Q: What does DFT (PBEsol) give for InAl2NAs2 in Cm (remark: without LO-TO splitting)?
A: The top zone-centre optical mode is 629 cm⁻¹.

Task: estimate the PET-OMAD-S (machine-learned potential) result for Ta2SiGe3 in Cm.
Answer: Voigt–Reuss–Hill shear modulus 101.0 GPa, aggregate Young's modulus Y (VRH) 249.2 GPa, polycrystalline Poisson's ratio ν (Hill average) 0.234, longitudinal wave velocity of the polycrystalline aggregate 5.181 km s⁻¹, polycrystalline transverse sound velocity 3.053 km s⁻¹ and Debye temperature from elastic wave velocities 403.7 K

Q: What does MACE-MPA-0 (machine-learned potential) give for Ba6In2ON in Fm-3m, no. 225?
A: The Debye temperature from elastic wave velocities is 147.5 K.

Q: What does PBEsol+D3(BJ) give for ordered LiGaS1.5Se0.5 in C2, no. 5?
A: The calculated Eg is 2.63 eV.